Computed values

Ni13Ga3Ge6 (space group P3121) by r2SCAN, from the Fermi surface → mean plasma frequency 2.07 eV
RuTmCe (space group Pnma) by r2SCAN → shear modulus 26 GPa, Young's modulus 67 GPa
Mo4(P4O13)(PO4)(P2O7) (space group P-1) by r2SCAN+U → density 3.45 g/cm³, energy above competing phases 21 meV/atom
Ir6ZrTm5 (space group Cmmm) by r2SCAN → energy of formation -1.03 eV/atom